Computed values

Zr3Ni3Sb4 in I-43d / PET-OMAD-S (machine-learned potential) / min. optical phonon freq. at Γ (imag. as negative): 78.06 cm-1